1. CuF6LiNa2 in P2_1/c, No. 14: DFT (r2SCAN) volume per atom 10.7 Å³ per atom
2. InO6SbTi in P-31c, No. 163: DFT (r2SCAN) conduction-band effective mass parallel to the ab plane 0.59 mₑ, me*[001] 2.2 mₑ